Simulation summary

HSE06 hybrid DFT gives hafnium manganese oxide (HfMnO4) in P2/c, no. 13 (remark: not the ground state) a shortest distance between two atoms of 1.836 Å. r2SCAN meta-GGA gives platinum at the ruthenium position (PtRu) in intermetallic Ta2Ru in P-3m1, no. 164 (substitution level 1/12) a density of states within about 0.4 eV of the Fermi level of 0.524 states/eV per atom.